Simulation summary

Calculations on ZrSi in Cmcm (0.2 at.% excess Zr) with RPBE + transition-state theory with r²SCAN vibrations (remark: the same calculation in r2SCAN missed its lab check on diffusion in compounds; a lower path may exist) yield an activation energy for net-transport (non-tracer) diffusion of Zr along the c axis at 300 °C of 2.39 eV, a log₁₀(Dc / cm² s⁻¹) for net Zr transport at 100 °C (non-tracer) of -36.2, a log₁₀(Dc / cm² s⁻¹) for net Zr transport at 300 °C (non-tracer) of -24.9 and a log₁₀(Dc / cm² s⁻¹) for net Zr transport at 400 °C (non-tracer) of -21.8. With PBEsol + transition-state theory with r²SCAN vibrations, we obtain for Zr4Al3 intermetallic in No. 191 (off-stoichiometric, +0.2 at.% Al) (remark: the same calculation in r2SCAN missed its lab check on diffusion in compounds; leaves out a mechanism that could be faster; a lower path may exist) an activation energy for net-transport (non-tracer) diffusion of Zr along the c axis at 300 °C of 1.90 eV, a log₁₀(Dc / cm² s⁻¹) for net Zr transport at 100 °C (non-tracer) of -29.0, a log₁₀(Dc / cm² s⁻¹) for net Zr transport at 300 °C (non-tracer) of -20.0 and a log₁₀(Dc / cm² s⁻¹) for net Zr transport at 400 °C (non-tracer) of -17.5. Calculations on dizirconium silicide (Zr2Si) in No. 140 (no deviation from stoichiometry) with r²SCAN + transition-state theory with r²SCAN vibrations (remark: this method missed its lab check on diffusion in compounds; a lower path may exist) yield an Arrhenius activation energy of the basal-plane mass-transport diffusion coefficient of Zr (not the tracer coefficient) at 300 °C of 5.58 eV, a common logarithm of the basal-plane net-transport diffusivity (not the tracer value) of zirconium in cm²/s at 100 °C of -75.4, a common logarithm of the basal-plane net-transport diffusivity (not the tracer value) of zirconium in cm²/s at 300 °C of -49.1, a common logarithm of the basal-plane net-transport diffusivity (not the tracer value) of zirconium in cm²/s at 400 °C of -41.8, a pre-exponential factor of the net-transport (non-tracer) diffusion coefficient of Zr in the basal plane of 1 cm²/s and a basal-plane activation volume ΔV* of the net-transport diffusion coefficient of Zr (not the tracer coefficient) of 1.17 atomic volumes.